Calculated properties

aqueous cleavage of the Si-O bond of Si-OH at a bridgehead of the cage Si(OSiH2O)3SiH (a cluster model of SiO2) by water (helped by H3PO4), 3 added explicit waters, c(etchant) = 1 mol/L, along the associative path; ωB97M-V/SMD//B3LYP-D4 (remark: this method missed its lab check); Gibbs energy of the reactant complex relative to the separated reactants (25 °C) 17.2 kJ/mol; Gibbs energy of the first transition state relative to the separated reactants (Si-O forms, 25 °C) 68.0 kJ/mol; Gibbs energy of the intermediate relative to the separated reactants (adduct, 25 °C) 59.9 kJ/mol; Gibbs energy of the second transition state relative to the separated reactants (Si-O breaks and 2 H transfers, 25 °C) 79.4 kJ/mol; Gibbs energy of the product complex relative to the separated reactants (25 °C) 32.4 kJ/mol
aqueous Si(OSiH3)(OH)2-OSiH3 + OH⁻ reaction (Si–O cleavage, SiO2 cluster model), 1 additional explicit water molecule(s), etchant 1 mol/L, associative pathway; PBE0-D3(BJ)/SMD//B3LYP-D4 (remark: this method missed its lab check; with so few waters the separated reactants lie too high, so the etchant seems too reactive); Gibbs energy of the reactant complex relative to the separated reactants (25 °C) -33.6 kJ/mol; Gibbs energy of the first transition state relative to the separated reactants (Si-O forms and H transfer, 25 °C) 23.8 kJ/mol; Gibbs energy of the intermediate relative to the separated reactants (adduct, 25 °C) -21.7 kJ/mol; Gibbs energy of the second transition state relative to the separated reactants (Si-O breaks, 25 °C) 2.3 kJ/mol; Gibbs energy of the product complex relative to the separated reactants (25 °C) -36.9 kJ/mol
Si-H bond oxidation by peracetic acid (CH3CO3H) together with HF in water, with the Si(SiH3)2F-H cluster representing silicon, 3 additional explicit water molecules, 1 M preassociated etchant, stepwise oxidation; LC-ωPBE-D3(BJ)/SMD//B3LYP-D4 (remark: this method missed its lab check); Gibbs energy of the reactant complex relative to the separated reactants (25 °C) 19.2 kJ/mol; Gibbs energy of the intermediate relative to the separated reactants (adduct, 25 °C) 33.4 kJ/mol; Gibbs energy of the second transition state relative to the separated reactants (H-O forms, Si-H breaks, O-O breaks and 2 H transfers, 25 °C) 113.3 kJ/mol; Gibbs energy of the product complex relative to the separated reactants (25 °C) -430.7 kJ/mol
Si–N bond cleavage in the silicon nitride cluster model Si(NHSiH3)(NH2)2-NHSiH3 by HF with HCl in aqueous solution, associative reaction path, 1 M etchant as a preformed complex, 3 added explicit waters; LC-ωPBE-D3(BJ)/SMD//B3LYP-D4 (remark: this method missed its lab check); Gibbs energy of the reactant complex relative to the separated reactants (25 °C) -35.0 kJ/mol; Gibbs energy of the first transition state relative to the separated reactants (Si-F forms, 25 °C) -17.3 kJ/mol; Gibbs energy of the first intermediate relative to the separated reactants (adduct, 25 °C) -111.0 kJ/mol; Gibbs energy of the second transition state relative to the separated reactants (Si-O forms, 25 °C) -63.8 kJ/mol; Gibbs energy of the second intermediate relative to the separated reactants (adduct, 25 °C) -71.9 kJ/mol; Gibbs energy of the third transition state relative to the separated reactants (2 H transfers, 25 °C) -66.0 kJ/mol
SiH(SiH3)(OH)-H + HO2⁻ reaction (aqueous Si-H oxidation, cluster model of Si), 3 additional explicit water molecules, 1 M etchant, stepwise oxidation; LC-ωPBE-D3(BJ)/SMD//B3LYP-D4 (remark: this method missed its lab check); Gibbs energy of the reactant complex relative to the separated reactants (25 °C) -6.3 kJ/mol; Gibbs energy of the first transition state relative to the separated reactants (Si-O forms, 25 °C) 22.1 kJ/mol; Gibbs energy of the intermediate relative to the separated reactants (adduct, 25 °C) -1.1 kJ/mol; Gibbs energy of the second transition state relative to the separated reactants (H-O forms, Si-H breaks, O-O breaks and H transfer, 25 °C) 76.9 kJ/mol; Gibbs energy of the product complex relative to the separated reactants (25 °C) -439.3 kJ/mol
aqueous Ti(OH)3-OTi(OH)3 + OH⁻ reaction (Ti–O cleavage, TiO2 cluster model), hydrolysis reaction, 2 additional explicit waters, etchant concentration 1 mol/L; r2SCAN-D4/SMD//B3LYP-D4 (remark: this method missed its lab check; includes the metal's uptake of water; the metal may hold too few waters; forms with a further bridge, which can be much lower, were left out); Gibbs energy of the reactant complex relative to the separated reactants (25 °C) -59.1 kJ/mol; Gibbs energy of the transition state relative to the separated reactants (Ti-O breaks, 25 °C) -14.9 kJ/mol; Gibbs energy of the product complex relative to the separated reactants (25 °C) -29.7 kJ/mol
the aqueous cleavage of the Ge-O bond of Ge(OH)3-OGe(OH)3 (a cluster model of GeO2) by HF, 2 further explicit waters, etchant at 1 mol/L, associative path; ωB97M-V/SMD//B3LYP-D4 (remark: this method missed its lab check); Gibbs energy of the reactant complex relative to the separated reactants (25 °C) 14.3 kJ/mol; Gibbs energy of the first transition state relative to the separated reactants (Ge-F forms and H transfer, 25 °C) 40.3 kJ/mol; Gibbs energy of the first intermediate relative to the separated reactants (adduct, 25 °C) 24.9 kJ/mol; Gibbs energy of the second intermediate relative to the separated reactants (adduct, 25 °C) 12.1 kJ/mol; Gibbs energy of the product complex relative to the separated reactants (25 °C) 14.0 kJ/mol
aqueous oxidation of the Si-H bond of Si(OH)-H on an edge of a ten-atom cage cut from silicon and capped with H, as on a (100) face (a cluster model of silicon) by ClO⁻, 3 additional explicit water molecules, 1 M etchant, stepwise oxidation; PBE0-D3(BJ)/SMD//B3LYP-D4 (remark: this method missed its lab check); Gibbs energy of the reactant complex relative to the separated reactants (25 °C) 14.4 kJ/mol; Gibbs energy of the first transition state relative to the separated reactants (Si-O forms, 25 °C) 37.9 kJ/mol; Gibbs energy of the intermediate relative to the separated reactants (adduct, 25 °C) 33.8 kJ/mol; Gibbs energy of the second transition state relative to the separated reactants (H-O forms, Si-H breaks and O-Cl breaks, 25 °C) 50.2 kJ/mol; Gibbs energy of the product complex relative to the separated reactants (25 °C) -400.1 kJ/mol
Si–Si bond-breaking reaction of NH4⁺/F⁻ with Si(SiH3)3-SiH3, a cluster model for silicon, in water, 3 more waters included explicitly, 1 mol dm⁻³ etchant with its components already associated, proceeds directly with no adduct; LC-ωPBE-D3(BJ)/SMD//B3LYP-D4 (remark: this method missed its lab check); Gibbs energy of the reactant complex relative to the separated reactants (25 °C) 29.6 kJ/mol; Gibbs energy of the intermediate relative to the separated reactants (with the bond broken and a new group on the center, 25 °C) 137.2 kJ/mol; Gibbs energy of the second transition state relative to the separated reactants (H transfer, 25 °C) 148.0 kJ/mol; Gibbs energy of the product complex relative to the separated reactants (25 °C) 23.3 kJ/mol
acid hydrolysis of the Sc–N bond in the ScN cluster model Sc(OH)2(H2O)-NHSc(OH)2(H2O) by aqueous H3O⁺, hydrolysis reaction, 3 additional explicit waters, etchant concentration 1 mol/L; PBE0-D3(BJ)/SMD//B3LYP-D4 (remark: this method missed its lab check; includes the metal's uptake of water; the metal may hold too few waters; forms with a further bridge, which can be much lower, were left out); Gibbs energy of the reactant complex relative to the separated reactants (25 °C) -99.8 kJ/mol; Gibbs energy of the transition state relative to the separated reactants (Sc-N breaks and 2 H transfers, 25 °C) -50.8 kJ/mol; Gibbs energy of the product complex relative to the separated reactants (25 °C) -157.3 kJ/mol
aqueous cleavage of the Si-O bond of Si-OH at a corner of the cage Si4O6, whose other corners bear H (a cluster model of SiO2) by water, microsolvated by 3 additional waters, in pure water, associative channel; r2SCAN-D4/SMD//B3LYP-D4 (remark: this method missed its lab check); Gibbs energy of the reactant complex relative to the separated reactants (25 °C) 7.2 kJ/mol; Gibbs energy of the first transition state relative to the separated reactants (Si-O forms, 25 °C) 36.0 kJ/mol; Gibbs energy of the first intermediate relative to the separated reactants (adduct, 25 °C) 21.0 kJ/mol; Gibbs energy of the second intermediate relative to the separated reactants (adduct, 25 °C) 36.3 kJ/mol; Gibbs energy of the third intermediate relative to the separated reactants (adduct, 25 °C) 21.9 kJ/mol; Gibbs energy of the fourth transition state relative to the separated reactants (Si-O breaks, 25 °C) 32.3 kJ/mol
aqueous cleavage of the Si-O bond of Si(CH=CH2)(CH3)2-OSiH3 (a cluster model of a silylated oxide or low-k film) by water (helped by H3PO4), 3 added explicit waters, c(etchant) = 1 mol/L, along the associative path; PBE0-D3(BJ)/SMD//B3LYP-D4 (remark: this method missed its lab check); Gibbs energy of the reactant complex relative to the separated reactants (25 °C) 14.0 kJ/mol; Gibbs energy of the first transition state relative to the separated reactants (Si-O forms and 2 H transfers, 25 °C) 103.9 kJ/mol; Gibbs energy of the intermediate relative to the separated reactants (adduct, 25 °C) 103.5 kJ/mol; Gibbs energy of the product complex relative to the separated reactants (25 °C) 27.5 kJ/mol
wet-etch step cleaving the Ge-H bond of GeH(SiH3)2-H (SiGe cluster model) with HF2⁻ and NH4⁺ in water, 3 more waters included explicitly, 1 mol dm⁻³ etchant with its components already associated, proceeds directly with no adduct; ωB97M-V/C-PCM//B3LYP-D4 (remark: this method missed its lab check); Gibbs energy of the reactant complex relative to the separated reactants (25 °C) 36.5 kJ/mol; Gibbs energy of the transition state relative to the separated reactants (Ge-F forms, Ge-H breaks and H transfer, 25 °C) 139.8 kJ/mol; Gibbs energy of the product complex relative to the separated reactants (25 °C) 25.6 kJ/mol
aqueous cleavage of the Si-Sb bond of SiH2(OH)-SbH2 (a cluster model of antimony-doped silicon) by water (helped by H3PO4), 3 additional explicit water molecules, 1 M etchant, direct pathway without adduct formation; ωB97M-V/C-PCM//B3LYP-D4 (remark: this method missed its lab check); Gibbs energy of the reactant complex relative to the separated reactants (25 °C) 30.9 kJ/mol; Gibbs energy of the first transition state relative to the separated reactants (Si-O forms, Si-Sb breaks and H transfer, 25 °C) 75.1 kJ/mol; Gibbs energy of the intermediate relative to the separated reactants (with the bond broken and a new group on the center, 25 °C) 53.4 kJ/mol; Gibbs energy of the second transition state relative to the separated reactants (H transfer, 25 °C) 65.1 kJ/mol; Gibbs energy of the product complex relative to the separated reactants (25 °C) -48.0 kJ/mol
Si–O bond-breaking reaction of the OH⁻ anion with the gallium silicate cluster SiF3-OGa(OH)2(H2O) in water, 3 added explicit waters, c(etchant) = 1 mol/L, along the associative path; LC-ωPBE-D3(BJ)/SMD//B3LYP-D4 (remark: this method missed its lab check; includes the metal's uptake of water; the metal may hold too few waters; forms with a further bridge, which can be much lower, were left out); Gibbs energy of the reactant complex relative to the separated reactants (25 °C) -62.5 kJ/mol; Gibbs energy of the first transition state relative to the separated reactants (Si-O forms, 25 °C) -44.6 kJ/mol; Gibbs energy of the first intermediate relative to the separated reactants (adduct, 25 °C) -53.4 kJ/mol; Gibbs energy of the second transition state relative to the separated reactants (H transfer, 25 °C) -51.5 kJ/mol; Gibbs energy of the second intermediate relative to the separated reactants (adduct, 25 °C) -67.7 kJ/mol; Gibbs energy of the third transition state relative to the separated reactants (H transfer, 25 °C) -66.2 kJ/mol
reaction of H3PO4 with the indium silicate model compound In(OH)2(H2O)-OSi(OH)3 to break the In–O bond under aqueous conditions, plus 3 explicit H2O, etchant conc. 1 M, route beginning with attachment of the incoming group to the metal; PBE0-D3(BJ)/SMD//B3LYP-D4 (remark: this method missed its lab check; includes the metal's uptake of water; the metal may hold too few waters; forms with a further bridge, which can be much lower, were left out); Gibbs energy of the reactant complex relative to the separated reactants (25 °C) -58.6 kJ/mol; Gibbs energy of the first transition state relative to the separated reactants (In-O forms, 25 °C) -37.4 kJ/mol; Gibbs energy of the first intermediate relative to the separated reactants (with the bond whole and a new group other than water on the metal, 25 °C) -86.9 kJ/mol; Gibbs energy of the second transition state relative to the separated reactants (2 H transfers, 25 °C) -64.8 kJ/mol; Gibbs energy of the second intermediate relative to the separated reactants (with the bond whole and a new group other than water on the metal, 25 °C) -75.5 kJ/mol; Gibbs energy of the third transition state relative to the separated reactants (In-O breaks, 25 °C) -34.0 kJ/mol
aqueous cleavage of the Si-Ge bond of Si(OH)2-Ge on an edge of a ten-atom cage cut from silicon and capped with H, as on a (100) face, with Si elsewhere (a cluster model of SiGe) by HF, 3 added explicit waters, c(etchant) = 1 mol/L, along the associative path; ωB97M-V/SMD//B3LYP-D4 (remark: this method missed its lab check); Gibbs energy of the reactant complex relative to the separated reactants (25 °C) 17.4 kJ/mol; Gibbs energy of the first transition state relative to the separated reactants (Si-F forms and H transfer, 25 °C) 52.4 kJ/mol; Gibbs energy of the first intermediate relative to the separated reactants (adduct, 25 °C) 45.1 kJ/mol; Gibbs energy of the second intermediate relative to the separated reactants (with the bond broken and a new group on the center, 25 °C) 26.5 kJ/mol; Gibbs energy of the third transition state relative to the separated reactants (2 H transfers, 25 °C) 40.2 kJ/mol; Gibbs energy of the product complex relative to the separated reactants (25 °C) -77.5 kJ/mol
aqueous cleavage of the Si-O bond of Si(OH)-O at a corner of the cube Si8O12, whose other corners bear H (a cluster model of SiO2) by water (helped by H3PO4), 3 added explicit waters, c(etchant) = 1 mol/L, along the associative path; ωB97M-V/C-PCM//B3LYP-D4 (remark: this method missed its lab check); Gibbs energy of the reactant complex relative to the separated reactants (25 °C) 17.1 kJ/mol; Gibbs energy of the intermediate relative to the separated reactants (adduct, 25 °C) 94.1 kJ/mol; Gibbs energy of the second transition state relative to the separated reactants (Si-O breaks and H transfer, 25 °C) 95.5 kJ/mol; Gibbs energy of the product complex relative to the separated reactants (25 °C) 27.3 kJ/mol
aqueous reaction of OH⁻ and N(CH3)4⁺ with Si(NHSiH3)(OH)2-NHSiH3 (a model cluster for Si3N4) that breaks the Si–N bond, associative reaction path, 1 M etchant as a preformed complex, 3 added explicit waters; r2SCAN-D4/SMD//B3LYP-D4 (remark: this method missed its lab check); Gibbs energy of the reactant complex relative to the separated reactants (25 °C) -21.4 kJ/mol; Gibbs energy of the first transition state relative to the separated reactants (Si-O forms, 25 °C) 35.0 kJ/mol; Gibbs energy of the first intermediate relative to the separated reactants (adduct, 25 °C) 11.2 kJ/mol; Gibbs energy of the second transition state relative to the separated reactants (H transfer, 25 °C) 32.6 kJ/mol; Gibbs energy of the second intermediate relative to the separated reactants (adduct, 25 °C) 28.8 kJ/mol; Gibbs energy of the product complex relative to the separated reactants (25 °C) -43.3 kJ/mol
B-O bond cleavage in B(OH)2-OSi(OH)3 (a borosilicate glass cluster model) by F⁻ in aqueous solution, 2 added explicit waters, c(etchant) = 1 mol/L, along the associative path; LC-ωPBE-D3(BJ)/SMD//B3LYP-D4 (remark: this method missed its lab check); Gibbs energy of the reactant complex relative to the separated reactants (25 °C) -5.1 kJ/mol; Gibbs energy of the first transition state relative to the separated reactants (B-F forms, 25 °C) 24.7 kJ/mol; Gibbs energy of the intermediate relative to the separated reactants (adduct, 25 °C) -8.5 kJ/mol; Gibbs energy of the second transition state relative to the separated reactants (B-O breaks, 25 °C) 69.1 kJ/mol; Gibbs energy of the product complex relative to the separated reactants (25 °C) -4.7 kJ/mol
Ta–O bond-breaking reaction of TaO(OH)2-OTaO(OH)2 (Ta2O5 cluster model) in water with NH2OH as the O-nucleophile, plus 3 explicit H2O, etchant conc. 1 M, route beginning with attachment of the incoming group to the metal; ωB97M-V/C-PCM//B3LYP-D4 (remark: this method missed its lab check; includes the metal's uptake of water; the metal may hold too few waters; forms with a further bridge, which can be much lower, were left out); Gibbs energy of the reactant complex relative to the separated reactants (25 °C) -115.3 kJ/mol; Gibbs energy of the first transition state relative to the separated reactants (Ta-O forms and H transfer, 25 °C) -110.9 kJ/mol; Gibbs energy of the first intermediate relative to the separated reactants (with the bond whole and a new group other than water on the metal, 25 °C) -163.3 kJ/mol; Gibbs energy of the second transition state relative to the separated reactants (H transfer, 25 °C) -121.9 kJ/mol; Gibbs energy of the second intermediate relative to the separated reactants (with the bond whole and a new group other than water on the metal, 25 °C) -124.2 kJ/mol; Gibbs energy of the third transition state relative to the separated reactants (Ta-O breaks, 25 °C) -88.8 kJ/mol
aqueous acid etch step on an oxidized Ti nitride surface (cluster Ti(OH)3-NHTi(OH)3, Ti-N bond hydrolyzed with H3O⁺), hydrolysis reaction, 3 additional explicit waters, etchant concentration 1 mol/L; LC-ωPBE-D3(BJ)/SMD//B3LYP-D4 (remark: this method missed its lab check; includes the metal's uptake of water; the metal may hold too few waters; forms with a further bridge, which can be much lower, were left out); Gibbs energy of the reactant complex relative to the separated reactants (25 °C) -39.8 kJ/mol; Gibbs energy of the product complex relative to the separated reactants (25 °C) -100.2 kJ/mol
the aqueous cleavage of the Al-Sb bond of AlCl2(H2O)-SbH2 (a cluster model of AlSb) by HF, 3 further explicit waters, etchant at 1 mol/L, a path on which the metal first binds the new group; ωB97M-V/SMD//B3LYP-D4 (remark: this method missed its lab check; includes the metal's uptake of water; the metal may hold too few waters); Gibbs energy of the reactant complex relative to the separated reactants (25 °C) 2.2 kJ/mol; Gibbs energy of the first transition state relative to the separated reactants (Al-F forms and H transfer, 25 °C) 22.5 kJ/mol; Gibbs energy of the intermediate relative to the separated reactants (with the bond whole and a new group other than water on the metal, 25 °C) -26.6 kJ/mol; Gibbs energy of the second transition state relative to the separated reactants (Al-Sb breaks and 2 H transfers, 25 °C) 13.0 kJ/mol; Gibbs energy of the product complex relative to the separated reactants (25 °C) -119.1 kJ/mol
Si-F cleavage by OH⁻(aq) in Si(OH)3-F, 6 added explicit waters, c(etchant) = 1 mol/L, along the associative path; PBE0-D3(BJ)/SMD//B3LYP-D4 (remark: this method missed its lab check); Gibbs energy of the reactant complex relative to the separated reactants (25 °C) -34.2 kJ/mol; Gibbs energy of the first transition state relative to the separated reactants (Si-O forms and H transfer, 25 °C) 25.6 kJ/mol; Gibbs energy of the intermediate relative to the separated reactants (adduct, 25 °C) -18.7 kJ/mol; Gibbs energy of the second transition state relative to the separated reactants (Si-F breaks, 25 °C) 2.2 kJ/mol; Gibbs energy of the product complex relative to the separated reactants (25 °C) -46.8 kJ/mol
aqueous cleavage of the Ge-O bond of Ge(GeH3)2(OH)-OGeH3 (a cluster model of germanium's native oxide) by F⁻, 3 added explicit waters, c(etchant) = 1 mol/L, along the associative path; PBE0-D3(BJ)/SMD//B3LYP-D4 (remark: this method missed its lab check); Gibbs energy of the reactant complex relative to the separated reactants (25 °C) 26.6 kJ/mol; Gibbs energy of the first transition state relative to the separated reactants (Ge-F forms, 25 °C) 52.6 kJ/mol; Gibbs energy of the intermediate relative to the separated reactants (adduct, 25 °C) 46.1 kJ/mol; Gibbs energy of the second transition state relative to the separated reactants (Ge-O breaks and H transfer, 25 °C) 76.0 kJ/mol; Gibbs energy of the product complex relative to the separated reactants (25 °C) 54.4 kJ/mol
aqueous acid etch step on an oxidized W nitride surface (cluster WO2(OH)-NHWO2OH, W-N bond hydrolyzed with H3O⁺), hydrolysis reaction, 3 additional explicit waters, etchant concentration 1 mol/L; r2SCAN-D4/SMD//B3LYP-D4 (remark: this method missed its lab check; includes the metal's uptake of water; the metal may hold too few waters; forms with a further bridge, which can be much lower, were left out); Gibbs energy of the reactant complex relative to the separated reactants (25 °C) -39.7 kJ/mol; Gibbs energy of the transition state relative to the separated reactants (W-N breaks, 25 °C) -3.1 kJ/mol; Gibbs energy of the product complex relative to the separated reactants (25 °C) -89.2 kJ/mol
splitting of Si(CH3)(OH)2–OSiH3 (a cluster mimicking low-k organosilica) at the Si–O bond by HF under aqueous conditions, no extra explicit waters, [etchant] = 1 mol/L, by an associative mechanism; PBE0-D3(BJ)/SMD//B3LYP-D4 (remark: this method missed its lab check); Gibbs energy of the reactant complex relative to the separated reactants (25 °C) 0.7 kJ/mol; Gibbs energy of the first transition state relative to the separated reactants (Si-F forms and H transfer, 25 °C) 99.0 kJ/mol; Gibbs energy of the intermediate relative to the separated reactants (adduct, 25 °C) 56.3 kJ/mol; Gibbs energy of the second transition state relative to the separated reactants (Si-O breaks and H transfer, 25 °C) 91.6 kJ/mol; Gibbs energy of the product complex relative to the separated reactants (25 °C) -11.7 kJ/mol
HO2⁻ oxidation of the Si-Si bond in Si(OH)3-Si(SiH3)(GeH3)2, a cluster model of SiGe, in water, 3 additional explicit water molecules, 1 M etchant, stepwise oxidation; LC-ωPBE-D3(BJ)/SMD//B3LYP-D4 (remark: this method missed its lab check); Gibbs energy of the reactant complex relative to the separated reactants (25 °C) -17.3 kJ/mol; Gibbs energy of the first transition state relative to the separated reactants (Si-O forms and H transfer, 25 °C) 23.6 kJ/mol; Gibbs energy of the intermediate relative to the separated reactants (adduct, 25 °C) 1.6 kJ/mol; Gibbs energy of the second transition state relative to the separated reactants (Si-O forms, Si-Si breaks, O-O breaks and H transfer, 25 °C) 43.3 kJ/mol; Gibbs energy of the product complex relative to the separated reactants (25 °C) -514.9 kJ/mol
aqueous-phase HF plus H3O⁺ step cleaving the Ge-Ge bond of GeH2(OH)-GeH3 (cluster representation of germanium), 3 more waters included explicitly, 1 mol dm⁻³ etchant with its components already associated, proceeds directly with no adduct; ωB97M-V/SMD//B3LYP-D4 (remark: this method missed its lab check); Gibbs energy of the reactant complex relative to the separated reactants (25 °C) 16.5 kJ/mol; Gibbs energy of the transition state relative to the separated reactants (Ge-F forms, Ge-Ge breaks and 3 H transfers, 25 °C) 153.9 kJ/mol; Gibbs energy of the product complex relative to the separated reactants (25 °C) -4.5 kJ/mol
scission of the Si-N bond of Si(OH)3-NHSi(NH2)3 (a Si3N4 model cluster) by OH⁻ in aqueous solution, 3 added explicit waters, c(etchant) = 1 mol/L, along the associative path; PBE0-D3(BJ)/SMD//B3LYP-D4 (remark: this method missed its lab check); Gibbs energy of the reactant complex relative to the separated reactants (25 °C) 0.3 kJ/mol; Gibbs energy of the first transition state relative to the separated reactants (Si-O forms, 25 °C) 47.5 kJ/mol; Gibbs energy of the first intermediate relative to the separated reactants (adduct, 25 °C) 27.3 kJ/mol; Gibbs energy of the second transition state relative to the separated reactants (H transfer, 25 °C) 53.6 kJ/mol; Gibbs energy of the second intermediate relative to the separated reactants (adduct, 25 °C) 37.6 kJ/mol; Gibbs energy of the third transition state relative to the separated reactants (Si-N breaks and H transfer, 25 °C) 40.6 kJ/mol
aqueous cleavage of the Si-Si bond of SiF3-SiH2BH3⁻ (a cluster model of boron-doped silicon) by F⁻, 3 added explicit waters, c(etchant) = 1 mol/L, along the associative path; ωB97M-V/SMD//B3LYP-D4 (remark: this method missed its lab check; continuum solvation is poor at so high a charge); Gibbs energy of the reactant complex relative to the separated reactants (25 °C) 39.8 kJ/mol; Gibbs energy of the intermediate relative to the separated reactants (adduct, 25 °C) 15.3 kJ/mol; Gibbs energy of the second transition state relative to the separated reactants (Si-O forms, Si-Si breaks and H transfer, 25 °C) 131.5 kJ/mol; Gibbs energy of the product complex relative to the separated reactants (25 °C) -108.2 kJ/mol
splitting of Si(OH)2F–CH3 (a cluster mimicking low-k organosilica) at the Si–C bond by H3PO4 under aqueous conditions, 3 added explicit waters, c(etchant) = 1 mol/L, along the associative path; ωB97M-V/C-PCM//B3LYP-D4 (remark: this method missed its lab check); Gibbs energy of the reactant complex relative to the separated reactants (25 °C) 12.4 kJ/mol; Gibbs energy of the first transition state relative to the separated reactants (Si-O forms, 25 °C) 40.7 kJ/mol; Gibbs energy of the intermediate relative to the separated reactants (adduct, 25 °C) 31.9 kJ/mol; Gibbs energy of the second transition state relative to the separated reactants (Si-C breaks and 2 H transfers, 25 °C) 166.8 kJ/mol; Gibbs energy of the product complex relative to the separated reactants (25 °C) -71.0 kJ/mol